With r2SCAN+U, we obtain for IrVO5 [Pnma] a formation energy of -1.5 eV atom⁻¹. With DFT (r2SCAN), we obtain for BaLaCuO2(BO3) [P4bm] a formation energy of -2.7 eV atom⁻¹. With HSEsol, we obtain for Li2Tl2GeTe4 [Ibam] a formation energy of -0.5 eV atom⁻¹. With r2SCAN+rVV10, we obtain for Nowotny–Juza LiMgAs a formation energy of -0.9 eV atom⁻¹. Calculations on Hf2Mn3Ge [P6_3/mmc] with DFT (r2SCAN) yield a formation energy of -0.4 eV atom⁻¹. With DFT (r2SCAN), we obtain for Fe3AlC [R-3m] a formation energy of 0.0 eV atom⁻¹. Calculations on Ti4GaC2 [P6_3/mmc] with r2SCAN+rVV10 yield a formation energy of -0.8 eV atom⁻¹. Calculations on CuFeO3 [C2/m] with r2SCAN+U yield a formation energy of -1.0 eV atom⁻¹. Calculations on Cd4TeS3 [R3m] with r2SCAN+rVV10 yield a formation energy of -0.7 eV atom⁻¹. Calculations on NaPd4Tl6 [I-42m] with DFT (r2SCAN) yield a formation energy of -0.2 eV atom⁻¹. Calculations on SrGe(BO3)2 [R-3] with hybrid DFT (HSE06) yield a formation energy of -2.5 eV atom⁻¹. With DFT (r2SCAN), we obtain for YCoSn [Pnma] a formation energy of -0.5 eV atom⁻¹.